Calculated properties

| crystal | space group | theory | result |
|---|---|---|---|
| Ca₂ZrNbO₆ | P2₁/c, No. 14 | r²SCAN+rVV10 | largest principal plasma frequency 0.64 eV |
| Pt₃Te₂ | R-3m, No. 166 | r²SCAN+D4 | largest principal plasma frequency 6.00 eV; ρλ product 12.3 10⁻¹⁶ Ω m²; resistivity × electron MFP, best axis 10.2 10⁻¹⁶ Ω m²; ρ_0λ along the worst transport axis 20.4 10⁻¹⁶ Ω m²; mean plasma frequency ω_p,∥ parallel to the layers 6.00 eV |